First-principles data

When cubic Y-Ni-Bi compound Y12Ni6Bi (Im-3) is calculated with r2SCAN, the principal component of the electric field gradient at the yttrium site is -4.95 ×10²¹ V/m², the ηQ(Y) is 0.39, the principal component of the electric field gradient at the nickel site is 6.18 ×10²¹ V/m², the ηQ(Ni) is 0.98, the modulus of the nickel nuclear quadrupole coupling e²Qq/h is 24.2 MHz and the max. NQR freq. (Ni) is 13.9 MHz.
When Y2ZnSnGe (Pmmn) is calculated with r2SCAN, the principal component of the electric field gradient at the yttrium site is -2.52 ×10²¹ V/m², the ηQ(Y) is 0.59, the principal component of the electric field gradient at the zinc site is 8.41 ×10²¹ V/m², the ηQ(Zn) is 0.01, the modulus of the zinc nuclear quadrupole coupling e²Qq/h is 24.8 MHz and the max. NQR freq. (Zn) is 7.45 MHz.
When tetragonal Zr-Rh-Pd compound ZrRhPd2 (P4/mmm) is calculated with r2SCAN, the principal component of the electric field gradient at the palladium site is -7.03 ×10²¹ V/m², the ηQ(Pd) is 0.15, the modulus of the palladium nuclear quadrupole coupling e²Qq/h is 112 MHz and the max. NQR freq. (Pd) is 33.5 MHz.
We ran r2SCAN on tetragonal yttrium silicide Y3Si2 (P4/mbm) and found that its principal component of the electric field gradient at the silicon site is 2.92 ×10²¹ V/m² and its ηQ(Si) is 0.34.